First-principles data

## wurtzite ZnO [P63mc], C on O's site, charge -1, spin 1/2, about C1 symmetry, nucleus: Zn with 1 C at 1.95 Å and 3 O at 1.99 to 2.03 Å, 1.95 Å from the atom with the most spin
PBEsol on HSE06 geometries results
⁶⁷Zn quadrupolar coupling constant C_Q: -16.0 MHz
Voronoi spin population of the atom: 0.054 electrons